{"compound": "Sc3Ni2Al4", "space_group": "P-6, No. 174", "method": "r2SCAN", "elastic constant C11 [GPa]": 186, "elastic constant C12 [GPa]": 47.8, "elastic constant C13 [GPa]": 91.6, "elastic constant C33 [GPa]": 123, "elastic constant C44 [GPa]": 99.8}
{"compound": "Ge3AsTe6", "space_group": "P2_1/m, No. 11", "method": "r2SCAN+rVV10", "elastic constant C46 [GPa]": 5.6}
{"compound": "RbAgI4", "space_group": "C2/m, No. 12", "method": "r2SCAN+rVV10", "calculated smallest direct gap including spin–orbit coupling (SOC) [eV]": 1.35}
{"compound": "KErCl4", "space_group": "C2/c, No. 15", "method": "r2SCAN+rVV10", "density-of-states mass of conduction electrons [m₀]": 6.0, "effective density of states for electrons at T = 300 K [cm^-3]": 3.7e+20, "energy separation between the two lowest conduction bands [eV]": 0.00, "hole mass [m₀]": 3.2, "density of states effective mass of holes [m₀]": 12, "effective density of states for holes at T = 300 K [cm^-3]": 9.9e+20}
{"compound": "Pd2AgZn9", "space_group": "P4/mmm, No. 123", "method": "r2SCAN", "Pd 4d contribution to N(EF) in states per eV per Pd atom": 0.16, "Ag 4d contribution to N(EF) in states per eV per Ag atom": 0.032, "Zn 3d contribution to N(EF) in states per eV per Zn atom": 0.006}
{"compound": "EuCo2Ga8", "space_group": "Pbam", "method": "r2SCAN", "formation energy from the elements [eV/atom]": -0.3}
{"compound": "W3MoTe2Se2S4", "space_group": "P3m1, No. 156", "method": "r2SCAN+rVV10", "elastic constant C11 [GPa]": 203, "elastic constant C12 [GPa]": 52.0, "elastic constant C13 [GPa]": 11.2, "elastic constant C33 [GPa]": 51.1, "elastic constant C44 [GPa]": 16.5, "elastic constant C14 [GPa]": -0.1}
{"compound": "BaRh2GaSn", "space_group": "I4mm, No. 107", "method": "r2SCAN", "ε1 at 633 nm": 0.60, "absorptive part ε2 of the complex permittivity for 633 nm light": 16}
{"compound": "CeAg3Br7", "space_group": "Cm, No. 8", "method": "r2SCAN+rVV10 shifted to the HSE06 gap", "long-wavelength limit of the optical refractive index n∞": 2.29, "electronic dielectric constant": 5.25, "589 nm refractive index": 2.10, "zero-frequency electronic birefringence Δn(0)": 0.073, "birefringence at 589 nm": 0.313, "energy at which direct absorption first reaches 1 per micrometre [eV]": 1.26}
{"compound": "Sc2Hf2BiSb", "space_group": "I4mm", "method": "r2SCAN", "ħω_p [eV]": 3.34, "rms band velocity at the Fermi level [×10⁵ m/s]": 3.27, "electrical resistivity times electron MFP [×10⁻¹⁶ Ω m²]": 15.5, "plasma frequency along the direction where it is lowest [eV]": 2.74, "Drude plasma energy (maximum over directions) [eV]": 3.61, "product of bulk resistivity and mean free path (ρ0λ) along the optimal axis [×10⁻¹⁶ Ω m²]": 13.6}
{"compound": "SnIrTe4", "space_group": "C2/m, No. 12", "method": "r2SCAN+rVV10", "average QTAIM charge of Sn [e]": 0.73, "average QTAIM charge of Ir [e]": -0.33, "average QTAIM charge of Te [e]": -0.10}
{"compound": "KCuF6", "space_group": "R-3m, No. 166", "method": "r2SCAN shifted to the HSE06 gap", "calculated absorption onset energy minus bandgap [eV]": 0.21, "energy at which direct absorption first reaches 10 per micrometre [eV]": 2.99, "linear absorption coefficient (direct transitions, 589 nm) [per μm]": 0.00, "ideal solar cell efficiency η (thickness L = 0.5 μm, direct absorption) [%]": 7.7}